Simulation summary

We ran r²SCAN on tetragonal CaFeCoAl2 (space group I-4m2) and found that its largest atomic magnetic moment is 2.69 Bohr magnetons, its μ_0M_s is 0.51 T, its modulus of the electron spin polarization P(EF) is 8 % and its energy change from FM to the most stable non-FM ordering is 13 meV per magnetic atom.
When monoclinic Cu3InO6 (space group C2/m) is calculated with r²SCAN (remark: the magnetic order is undecided), the largest atomic magnetic moment is 0.60 Bohr magnetons, the μ_0M_s is 0.13 T, the modulus of the electron spin polarization P(EF) is 14 % and the energy change from FM to the most stable non-FM ordering is -11 meV per magnetic atom.
We ran r²SCAN+rVV10 on tetragonal CuAl2SiTe6 (space group I-4) and found that its magnetic moment is 0.00 μ_B/atom.
We ran r²SCAN on orthorhombic GeIr2O5 (space group Pmc2_1) and found that its calculated density is 9.60 g/cc, its formation energy with respect to competing phases is 281 meV per atom, its atomization energy per atom is 4.98 eV/atom and its Fermi-level density of states is 0.27 per eV per atom.
When tetragonal TaW2Ge (space group P4_2/n) is calculated with r²SCAN, the magnetic moment is 0.00 μ_B/atom.
We ran r²SCAN on Ga2SiO3 (space group P21) and found that its enthalpy of formation is -2.03 eV/atom.
We ran r²SCAN+rVV10 on hexagonal Li26AgBi9 (space group P-62m) and found that its volume per atom is 20.8 Å³ per atom.
When monoclinic Ra4AcThMo2O12 (space group Pm) is calculated with HSE, the E (HSE06) is 107 GPa, the shear modulus (HSE06) is 41 GPa and the incompressibility is 97 GPa.
We ran r²SCAN+rVV10 on orthorhombic NiRh4Bi5 (space group Cmcm) and found that its enthalpy of formation is -0.15 eV/atom.
When orthorhombic YZr4O3N3I4 (space group Pmm2) is calculated with r²SCAN+rVV10, the enthalpy of formation is -2.26 eV/atom.
When hexagonal Ti3Mn3Ge2Si (space group P-62m) is calculated with r²SCAN, the largest atomic magnetic moment is 3.22 Bohr magnetons, the μ_0M_s is 0.67 T, the modulus of the electron spin polarization P(EF) is 45 % and the energy change from FM to the most stable non-FM ordering is 94.4 meV per magnetic atom.
When the (211) surface of Ta3W (space group Pm-3n) is calculated with r²SCAN, the vacuum work function is 4.24 eV.
We ran r²SCAN+rVV10 on orthorhombic ZnAl2SnO5 (space group Pca2_1) and found that its calculated Eg^dir is 2.69 eV.
When monoclinic Ag3ScGeO5 (space group Cm) (no spin) is calculated with r²SCAN, the volume per atom is 13.2 Å³ per atom.
When rhombohedral TaMn (space group R-3m) is calculated with r²SCAN, the calculated density is 12.96 g/cc, the formation energy with respect to competing phases is 56 meV per atom, the atomization energy per atom is 5.67 eV/atom and the Fermi-level density of states is 0.83 per eV per atom.
When Zn3MnVN4 (space group P-43m) is calculated with r²SCAN, the calculated density is 5.21 g/cc, the formation energy with respect to competing phases is 339 meV per atom, the atomization energy per atom is 3.68 eV/atom and the Fermi-level density of states is 0.34 per eV per atom.